Simulation summary

free-standing ZrO2 slab (parent phase: monoclinic P21/c, orientation: (-101), cation layers: 7), unpassivated by r²SCAN+rVV10 (remark: not checked against measurements) → average metal–oxygen bond distance for surface O bonded to 2 cations 2.00 Å, mean net Bader charge of surface O coordinated to 2 metal atoms -1.29 e, average metal–oxygen bond distance for surface O bonded to 3 cations 2.11 Å, mean net Bader charge of surface O coordinated to 3 metal atoms -1.31 e